Formula, Space group, System, Method, Result
orthorhombic Ca3SiO, "Imma, orthorhombic", "Br_Si defect, site fraction 1/6", PET-OMat-S (machine-learned potential), substitution energy E_sub 0.7 eV
tetragonal La2Pt4ZnGa3, "P-4m2, tetragonal", "neutral Pt_La defect, 30-atom supercell, referenced to the pure elements", r²SCAN, energy of formation 3.3 eV